First-principles data

- AuCuSnBi in P3m1, (112̄0) facet, 6.7 Å film: GGA-PBE surface energy γ 0.57 J/m^2
- t-zirconia, lanthanum substitutional on zirconium, 1 in 8: revTPSS (remark: doubtful: it includes the strain energy of another functional's geometry) energy of substitution 2.90 eV